First-principles data

formula	space group	method	result
Rb2LaInTe4	P2/m	r2SCAN meta-GGA	density 4.969 g/cm3; average nearest-neighbor distance ⟨d_NN⟩ 3.251 angstrom; a-axis length 8.029 angstrom; cell parameter along the b axis 4.547 angstrom; unit-cell parameter c 8.976 angstrom; interaxial angle β in the conventional cell 107.5 °
TiMnIrPt	Pmmm	DFT (PBEsol)	density 14.70 g/cm3; average nearest-neighbor distance ⟨d_NN⟩ 2.661 angstrom; a-axis length 3.687 angstrom; cell parameter along the b axis 3.838 angstrom; unit-cell parameter c 3.913 angstrom; ⟨d⟩ from the Ir site to its 12 NNs 2.697 angstrom